formula  space group  system  functional  remark  result  observed
paraelectric ISSb  -  Ge substitutional on Sb, 1-in-8 replacement  rev-vdW-DF2  doubtful: the moment doesn't fit the electron count, so bands are partly filled on this k-mesh  M_tot per cell 0.666 μ_B; maximum site-projected spin moment 0.112 μ_B  -
GaTe  R3m, rhombohedral  sheet, 3-layer  DFT (LDA)  doubtful  ionization potential 4.94 eV  GaTe (C2/m): ionisation energy 4.95 eV
GeSeSn2Te2  P3m1, trigonal  (11-20) face, 8.5 Å thick  DFT-r2SCAN  -  E_surf 0.22 J m⁻²  -
CGe3Si4  P-43m, cubic  -  DFT-PBE  -  lattice parameter a 5.299 Å  -
Au4V  I4/m, tetragonal  (110) face, 13.6 Å thick  DFT-PBEsol  -  net magnetization 0.43 Bohr magnetons per atom  -
rock-salt CHf  -  B substitutional on C, 1-in-16 replacement  DFT (LDA)  -  ΔE_sub 1.26 eV  -
Ge2NiPd  Pmn21, orthorhombic  (100) face, 8.8 Å thick  DFT (LDA)  doubtful: it includes the strain energy of another functional's geometry  E_surf 1.56 J m⁻²  -
NaBi  P4/mmm  (110) surface, 14.4 Å film  r2SCAN+D4  -  work function 3.07 eV  -